ωB97X-D3(BJ) predicts that the transition state for the gas-phase ligand-exchange reaction SiCl₄ + BH₃ → SiHCl₃ + BH₂Cl (on the singlet surface) has an incipient B–Cl bond distance of 1.94 angstrom and a MBO(B···Cl) for the bond being formed of 0.74.
ωB97X-D3(BJ) predicts that an intermediate of the gas-phase ligand exchange HfCl4 + BH3 → HfHCl3 + BH2Cl (singlet, with both the old and the new bonds) has a B–Cl distance (bond formed in the reaction) of 1.93 angstrom and a Mayer bond index of the B-Cl bond that the reaction creates of 0.79.
ωB97X-D3(BJ) predicts that gaseous BCl(NH2)⁺ (singlet, cation of: amidochloroboron) has a B-Cl internuclear distance of 1.622 angstrom, a B-N internuclear distance of 1.328 angstrom and a θ(Cl–B–N) of 180 degrees.
ωB97X-D3(BJ) gives gaseous BCl(PH3)⁻ (doublet, rearranged, anion of: chloro(phosphine)boron) a B-Cl internuclear distance of 1.874 angstrom and a B-P internuclear distance of 1.931 angstrom.
ωB97X-D3(BJ) gives the reactant complex (RC) for the abstraction BCl₃(g) + SiCl₃(g) → BCl₂(g) + SiCl₄(g) (spin doublet) a r_B–Cl (bond cleaved in the reaction) of 1.78 angstrom, a bond order (Mayer) of the B–Cl bond broken on going from reactants to products of 1.23, a Si–Cl distance (bond formed in the reaction) of 3.07 angstrom and a Mayer bond index of the Si-Cl bond that the reaction creates of 0.09.
ωB97X-D3(BJ) predicts that the transition state of the gas-phase ligand exchange RhCl3 + BH3 → RhHCl2 + BH2Cl (singlet path, step 1 of 2) has a B–Cl distance (bond formed in the reaction) of 1.91 angstrom and a Mayer bond index of the B-Cl bond that the reaction creates of 0.83.
ωB97X-D3(BJ) gives the post-reaction complex of the ligand exchange VOCl₃ + BH₃ → VH(O)Cl₂ + BH₂Cl in the gas phase (calculated as a singlet) a B–Cl distance (bond formed in the reaction) of 1.81 angstrom and a Mayer bond index of the B-Cl bond that the reaction creates of 1.12.
PBE0-D3(BJ) gives gaseous BCl(OiPr)2 a distance from the central B to the ligand Cl atom of 1.780 angstrom, a distance from the central B to the ligand O atom of 1.345 angstrom, an IAO net atomic charge on the central boron atom of 0.51 e and a Bader partial charge on the B centre of 2.29 e.
ωB97X-D3(BJ) gives the gas-phase formation of BHCl₂ and SiHCl₃ from BCl₃ and SiH₂Cl₂ via ligand exchange a d(B-Cl) for the reacting bond of reactant 1 of 1.74 angstrom, a B–Cl Mayer bond order in the first reactant (reacting bond) of 1.33, a B Hirshfeld charge (first reactant) of 0.16 e, a second reactant's reacting Si–H bond length of 1.47 angstrom, a Mayer bond order of the reacting Si-H bond in the second reactant of 0.94 and a net atomic charge of Si in the second reactant from Hirshfeld analysis of 0.35 e.
ωB97X-D3(BJ) gives gaseous BCl(OH2)⁺ (doublet, cation of: aquachloroboron) a B-Cl internuclear distance of 1.670 angstrom, a B-O internuclear distance of 1.465 angstrom and a θ(Cl–B–O) of 119 degrees.
ωB97X-D3(BJ) gives gaseous BCl2I⁻ (doublet, anion of: dichloroiodoborane) a centre-to-ligand B–Cl distance of 1.833 angstrom, a B-I internuclear distance of 2.244 angstrom, a Cl–B–Cl angle of 113 degrees and a θ(Cl–B–I) of 112 degrees.
ωB97X-D3(BJ) gives the product complex of the gas-phase ligand exchange TiCpCl3 + BH3 → TiHCpCl2 + BH2Cl (calculated as a singlet) a B–Cl distance (bond formed in the reaction) of 1.81 angstrom and a Mayer bond index of the B-Cl bond that the reaction creates of 1.12.